Calculated properties

formula & space group & system & method & remark & no-phonon line energy for hole trapping by the defect in charge state 0 [eV] & relaxation energy for hole capture in charge state 0 [eV] & mean energy of the phonons coupled to hole capture by a centre of charge 0 [meV] & lower limit of the Huang-Rhys parameter for hole capture at q = 0 & classical NMP hole-capture barrier (initial charge state 0) [eV] & PL band maximum ħω_max for radiative capture of a VBM hole in charge state 0 [eV] \\
\hline
ZnInGaO$_4$ (indium gallium zinc oxide) & R3m & Co replacing Zn (CoZn) & DD-RSH-CAM & this method missed its lab check on levels & 2.60 & 1.21 & 67 & 18.0 & 0.40 & 1.39 \\